DFT results

[PBE0-D3(BJ)/SMD//B3LYP-D4 with no outer waters and a literature proton hydration energy] aqueous equilibrium [Zr(OH)2(H2O)6]²⁺ + Cl⁻ + H⁺ ⇌ [ZrCl(OH)(H2O)6]²⁺ + H2O (remark: not checked against measurements, and ωB97M-V/SMD's mean absolute error on binding constants is 8.1 log units): logarithm of the equilibrium constant (log_10 K) at 25 °C = 7.7